Simulation summary

formula  space group  case  method  remark  result
intermetallic CaAg2In  -  film with its surfaces parallel to the (10-10) planes, film thickness ~8 Å, plane indexed on the ordered lattice  DFT (PBEsol)  -  density of states within about 0.2 eV of the Fermi level 0.587 states/eV per atom
TiAl3-type TaPd3  -  Ir replacing Ta, 1 in every 9 substituted  DFT-LDA  doubtful: it includes the strain energy of another functional's geometry  substitution energy 2.3 eV
h-TiAl2  -  Sn replacing Al (site 1 of 3), 1 in every 24 substituted  PET-MAD-S 1.6 (machine-learned potential)  -  substitution energy 0.9 eV
Mg2AgInS4  Cm  (010) surface, 8.1 Å film  HSE06 hybrid DFT  -  mean distance to the nearest neighbour 2.403 Å; distance between the film's outermost nuclei 6.761 Å; shortest distance between two atoms 2.325 Å
LaH2I  P-3m1  -  rVV10  -  volume 21 Å³ per atom
orthorhombic Ga2Se3  Imm2  neutral Ga vacancy, 45-atom cell, Se-rich  DFT (PBEsol)  -  formation energy 1.8 eV
vanadium(IV) oxyfluoride (VOF2)  Imm2  free-standing 2D crystal, 3 ML  rev-vdW-DF2  -  magnetic moment 0.2 μB per atom
YIn6GaN8 (yttrium indium gallium nitride)  P-42m  Pb replacing In (site 3 of 3), 1 in every 12 substituted  PET-OMat-S (machine-learned potential)  -  substitution energy 1.5 eV
LaOs2Cu2C (lanthanum osmium copper carbide)  P4/mmm  -  HSE06 hybrid DFT  -  volume 15 Å³ per atom
Sr2CaAg2  P4/mbm  Y substituting for Sr, 1 in 12  HISS  -  density of states within about 0.4 eV of the Fermi level 0.600 states/eV per atom
MgZn2-type YbOs2  -  Lu replacing Yb, 1 in every 12 substituted  r2SCAN meta-GGA  -  lattice constant a 5.268 Å; mean distance from the doped site to its 16 nearest neighbours 3.126 Å; change in volume per atom -0.057 %
Rh4Ni3Ge (rhodium nickel germanide)  I4/mmm  -  r2SCAN meta-GGA  doubtful  volume 13 Å³ per atom
HfTiGe (hafnium titanium germanide)  P4/nmm  Nb replacing Hf, 1 in every 8 substituted  MACE-MPA-0 (machine-learned potential)  -  substitution energy 0.6 eV
RbCoO6I  P312  neutral O interstitial, 27-atom cell  SOGGA  -  density of states within about 0.4 eV of the Fermi level 0.357 states/eV per atom; spin polarisation near the Fermi level -56.77 %; net spin moment of the cell 2.999 μB; largest spin moment on one atom 0.672 μB
MgSnCoF6 (magnesium tin cobalt fluoride)  P312  (11-20)-oriented surface, 8.0 Å thick layer  HSE06 hybrid DFT  -  mean distance to the nearest neighbour 2.000 Å; distance between the film's outermost nuclei 7.216 Å; shortest distance between two atoms 1.928 Å
A15 Mo3Sn  Pm-3n  Ti substituting for Sn, 1 in 8  mBEEF  doubtful: it includes the strain energy of another functional's geometry  substitution energy -0.4 eV
ScPoBr  Pmmn  -  BEEF-vdW  -  formation energy -1.3 eV per atom
intermetallic RuIr3Co  C2/m  -  DFT (PBEsol)  -  density of states within about 0.2 eV of the Fermi level 1.027 states/eV per atom; spin polarisation near the Fermi level -4.09 %; shear modulus (Hill average) 164.5 GPa; Young's modulus (Hill average) 424.6 GPa; largest spin moment on one atom 1.534 μB; Poisson's ratio (Hill average) 0.291
Ca2SnSe4 (calcium tin selenide)  Pbam  (010)-oriented surface, 5.8 Å thick layer  PBEsol+D3  -  ionization energy 5.1 eV
MgRh4Se8 (magnesium rhodium selenide)  F-43m  -  rMS-RPBEl  doubtful: it includes the strain energy of another functional's geometry  formation energy -0.4 eV per atom
intermetallic LiScAuAl  F-43m  -  WC  -  hole mass (harmonic mean over directions) 0.398 m_e
K2Li3Br5  C2/m  -  MACE-MPA-0 (machine-learned potential)  -  shear modulus (Hill average) 8.29 GPa; Young's modulus (Hill average) 21.00 GPa; Poisson's ratio (Hill average) 0.266; longitudinal speed of sound in a polycrystal 3.003 km/s; transverse speed of sound in a polycrystal 1.695 km/s; elastic Debye temperature 183.4 K
La8Bi3Te4Se  R-3m  W replacing Bi, 1 in every 6 substituted  DFT (PBEsol)  -  density of states within about 0.4 eV of the Fermi level 0.515 states/eV per atom
Cs2TaVCl12  P2/m  -  HSE06 hybrid DFT  -  mean distance from V to its 6 nearest neighbours 2.247 Å; mean distance from Ta to its 6 nearest neighbours 2.352 Å
Pb3SnSe4 (lead tin selenide)  I4/mmm  (100)-oriented surface, 9.1 Å thick layer  DFT (PBEsol)  -  ionization energy 4.1 eV
intermetallic Hf3Zr3GaBi2 (10-10) surface  P-62m  19.7 Å thick layer  r2SCAN+rVV10+SOC  -  work function 3.7 eV
intermetallic Nb12CuPb3  Fm-3  -  DFT (PBEsol)  -  volume 18 Å³ per atom
intermetallic Fe3Co4  -  film with its surfaces parallel to the (001) planes, parent-cubic {100} orientation, with a thickness of about 10 Å  HSE06 hybrid DFT  -  density of states within about 0.2 eV of the Fermi level 0.329 states/eV per atom; spin polarisation near the Fermi level -33.92 %; largest spin moment on one atom 3.171 μB
MgZn6O7 (magnesium zinc oxide)  Cm  Ag replacing Zn (site 3 of 6), 1 in every 18 substituted  vdW-DF2  -  net spin moment of the cell 1 μB; largest spin moment on one atom 0.275 μB
Ca2LaN2  R-3m  (11-20) surface, 7.4 Å film  DFT (PBEsol)  -  surface energy 0.8 J/m²
intermetallic Fe4Ir (110) surface  I4/m  13.7 Å thick layer  DFT (PBEsol)  -  work function 4.1 eV
ordered Cd0.5Zn0.5S (010) surface  Pmc21  13.8 Å thick layer  HSE06 hybrid DFT  -  calculated band gap 2.8 eV